{"compound": "bare W(110)", "system": "reaction [C4H9S]* + AlMe3 → Me* + [C4H9S]AlMe2 (AlMe3 = trimethylaluminium) at a full inhibitor layer of butanethiol (bound by BuSH → C4H9S* + ½ H2; 6.1 per nm²), 1.48 nm² cell, gas at 10 Pa", "method": "transition-state theory on r2SCAN+rVV10", "remark": "not checked against measurements; from a constrained structure, not a true saddle; the top may be a constrained point on the way into the layer; with estimated vibrations", "log10(A / s⁻¹) for the reaction from the adsorbed state at 250 °C": 12.1}
{"compound": "clean Ru(0001)", "system": "tetrakis(dimethylamido)hafnium adsorbed on a full inhibitor layer of phenol (bound by phenol → C6H5O* + ½ H2; 2.5 per nm²), less one molecule per cell,, lateral cell area 1.57 nm², under 10 Pa of gas", "method": "transition-state theory on rev-vdW-DF2//r2SCAN+rVV10", "remark": "not checked against measurements; with estimated vibrations", "log10 of the equilibrium fractional coverage of the molecular (non-dissociated) precursor state at 250 °C, ignoring its reactions": -7.4}
{"compound": "amorphous HfO2 with 6.7 OH per nm²", "system": "reaction Hf(NMe2)4 → HfC8H24N4(H)* (in which the surface's O-H bond parts, with what it took from the surface in brackets; Hf(NMe2)4 = tetrakis(dimethylamido)hafnium) at a full inhibitor layer of butyl(dimethylamino)dimethylsilane (bound by SiMe2(nBu)(NMe2) + H* → SiC6H15* + C2H7N; 2.5 per nm²), 1.19 nm² cell, gas at 10 Pa", "method": "transition-state theory on optB88-vdW//r2SCAN+rVV10", "remark": "not checked against measurements; one patch of a glass that a learned potential made; with estimated vibrations", "Arrhenius activation energy of the surface reaction starting from the adsorbed state at 250 °C [eV]": 1.39, "common logarithm of the forward reaction rate coefficient (per second, from the adsorbed state) at 250 °C": -3.5, "log10 of the forward rate per site in s⁻¹ at 250 °C, ignoring the reverse reaction": -9.2}
{"compound": "TiN (100), bare", "system": "bis(N,N'-diisopropylacetamidinato)manganese adsorbed, in-plane cell area 1.78 nm²", "method": "RPBE//r2SCAN+rVV10", "remark": "not checked against measurements", "energy change on adsorption of the intact molecule (negative if bound) [eV]": 1.92}
{"compound": "amorphous SiO2 surface bearing 4.1 OH groups per nm²", "system": "trihydrido(trimethylamine)aluminium adsorbed on a full inhibitor layer of (dimethylamino)trimethylsilane (bound by SiMe3(NMe2) + H* → SiC3H9* + C2H7N; 2.8 per nm²), in-plane cell area 1.45 nm²", "method": "rev-vdW-DF2//r2SCAN+rVV10", "remark": "not checked against measurements; one patch of a glass that a learned potential made; the slab has a lower form", "energy change on adsorption of the intact molecule (negative if bound) [eV]": -0.39}
{"compound": "clean Mo(110)", "system": "H2 adsorbed on a full inhibitor layer of trimethoxy(phenyl)silane (bound by SiPh(OMe)3 → SiC9H13O3* + ½ H2; 1.3 per nm²), in-plane cell area 1.54 nm²", "method": "r2SCAN+rVV10", "nearest-neighbour distance from the molecule's H to surface Mo [Å]": 1.89, "maximum H-H bond elongation in the molecule upon adsorption [%]": 16, "net Bader charge of the adsorbed molecule [e]": -0.18}
{"compound": "clean Cu(111)", "system": "reaction [CHO2]* + Ru(tmm)(CO)3 → [CHO2]Ru(tmm)(CO)2* + CO (Ru(tmm)(CO)3 = tricarbonyl(trimethylenemethane)ruthenium) at a full inhibitor layer of HCOOH (bound by HCOOH → CHO2* + ½ H2; 6.7 per nm²), less one molecule per cell,, lateral cell area 1.48 nm², under 10 Pa of gas", "method": "transition-state theory on r2SCAN+rVV10", "remark": "not checked against measurements; with estimated vibrations", "Arrhenius activation energy of the surface reaction starting from the adsorbed state at 250 °C [eV]": 1.51, "log10(A / s⁻¹) for the reaction from the adsorbed state at 250 °C": 12.6, "common logarithm of the forward reaction rate coefficient (per second, from the adsorbed state) at 250 °C": -2.0, "log10 of the reverse rate constant in s⁻¹ at 250 °C": 4.5, "Arrhenius activation energy of the gaseous product's desorption step, 250 °C [eV]": 1.04, "log10 of the pre-exponential factor for product desorption in s⁻¹ at 250 °C": 14.5}
{"compound": "clean C54-TiSi2(001)", "system": "H2 adsorbed on a full inhibitor layer of ethanol (bound by EtOH → C2H5O* + H*; 5.1 per nm²), in-plane cell area 1.57 nm²", "method": "transition-state theory on rev-vdW-DF2//r2SCAN+rVV10", "remark": "r2SCAN+rVV10 missed its lab check on layers' densities and losses; the reference surface relaxed to a lower form; the slab has a lower form", "log10 k_des (k_des in s⁻¹) for desorption of the intact molecule at 150 °C": 11.6, "log10 k_des (k_des in s⁻¹) for desorption of the intact molecule at 250 °C": 11.5, "log10 k_des (k_des in s⁻¹) for desorption of the intact molecule at 350 °C": 11.4, "log10 k_des (k_des in s⁻¹) for desorption of the intact molecule at 450 °C": 11.3}